Computed values

Calculations on monoclinic Sn$_{3}$Se$_{3}$S (P2$_{1}$/m) with DFT-r2SCAN yield a magnetic moment per atom of 0.0 Bohr magnetons per atom.

Calculations on a (110)-oriented surface of tetragonal LaCoGe$_{3}$ (I4mm) (spin-restricted) with DFT-r2SCAN yield a work function Φ of 3.9 eV.

With r2SCAN0, we obtain for TlBH4 (P42/nmc) a calculated minimum direct energy gap of 5.46 eV, a calculated band gap including spin-orbit coupling of 5.16 eV, a ρ of 4.65 g cm⁻³ and a formation energy with respect to competing phases of 2 meV atom⁻¹.

Calculations on rhombohedral Ti$_{3}$VC$_{4}$ (R-3m) with DFT-r2SCAN yield an intermediate principal plasma energy normalized to the largest of 1, a solar-weighted absorptance of a planar surface of 49 %, a daylight transmittance at a film thickness of 200 nm of 0.00 %, a plasmonic figure of merit −ε′/ε″ at 555 nm of 0.00, a reflectance (555 nm) of 48 % and an absolute reflectance anisotropy between polarizations at 555 nm of 0 points.

Calculations on rhombohedral Bi$_{2}$Te$_{3}$ (R-3m) (gap: own, wavelength: 193, period: 100, width: 30, height: 150) with r2SCAN with the gap of VASP's r2SCAN+rVV10, with independent particles yield a refractive index n of the film at 193 nm of 1.34 and an imaginary part of the film's refractive index at 193 nm of 0.92.

Calculations on monoclinic CaGe$_{4}$O$_{9}$ (C2) with DFT-r2SCAN yield a formation energy per atom of -2.1 eV/atom.

Calculations on orthorhombic SrAl$_{2}$S$_{4}$ (Cccm) with r2SCAN+rVV10 yield a magnetic moment per atom of 0.0 Bohr magnetons per atom.

Calculations on rhombohedral Na$_{8}$Au$_{3}$ (R-3m) with r2SCAN+rVV10, from the optical spectrum yield an ω$_{p}$,intra of 3.88 eV.

Calculations on tetragonal Y$_{4}$Cu$_{2}$AuSb$_{8}$ (P-4m2) with r2SCAN+rVV10 yield a magnetic moment per atom of 0.0 Bohr magnetons per atom.

With r2SCAN+U, we obtain for orthorhombic Gd$_{2}$W$_{3}$O$_{12}$ (Pbcn) (remark: without LO-TO splitting) a highest phonon wavenumber at q = 0 (without LO–TO splitting) of 1013 cm-1.

With DFT-r2SCAN, we obtain for orthorhombic Zn$_{2}$SnGeN$_{4}$ (Pmn2$_{1}$) a maximum directional lattice thermal conductivity at 300 K from the Boltzmann transport equation with r2SCAN of 47.48 W m-1 K-1.

Calculations on a (301)-oriented surface of chalcopyrite CaGeN$_{2}$ with r2SCAN+rVV10 (remark: may be polar) yield a surface energy σ of 1.9 J/m2.